Computed values

r²SCAN run on VMg5O6 (space group C2/m) finished: net magnetic moment μ = 0.2 μ_B/atom
r²SCAN run on Al2Co3Si (space group P4/mmm), AFM, alternating (110) planes finished: net magnetic moment μ = 0.0 μ_B/atom
r²SCAN run on Pt2CoRh21 (space group Immm) finished: net magnetic moment μ = 0.2 μ_B/atom
LDA run on CoVHfSi2 (space group I-4m2) finished: net magnetic moment μ = 0.0 μ_B/atom
PBEsol+SOC run on FeCo5Al4 (space group P4/mmm), at 5 GPa finished: net magnetic moment μ = 0.5 μ_B/atom
r²SCAN run on PbSnFe (space group Ima2) finished: net magnetic moment μ = 0.7 μ_B/atom
r²SCAN run on CrRb3Se4 (space group I-43m) finished: net magnetic moment μ = 0.1 μ_B/atom
v2-sregTM run on AuAlMn2 (space group P4/mmm) finished: net magnetic moment μ = 1.5 μ_B/atom
r²SCAN run on TiFePb (space group P63/mmc) (remark: not the ground state; doubtful) finished: net magnetic moment μ = 0.6 μ_B/atom
r2SCAN+rVV10 run on VZrS3Se (space group Pm), +1.5% [010] uniaxial strain finished: net magnetic moment μ = 0.2 μ_B/atom
LDA run on Heusler Co2MnSi (space group Fm-3m), (001) biaxial strain, ε_∥ = +2.4%, ε_⊥ = 0 finished: net magnetic moment μ = 1.2 μ_B/atom; vs experiment: unstrained Co2MnSi (Fm-3m): saturation moment per atom 1.27 μB
BEEF-vdW run on CoNa2Se2 (space group Ibam), uud spin arrangement finished: net magnetic moment μ = 0.2 μ_B/atom